DFT results

1. CdSn₀.₃₅Si₀.₆₅As₂ [I4̄2d], randomly substituted solid solution: HSE06 calculated E_gap with SO coupling 0.94 eV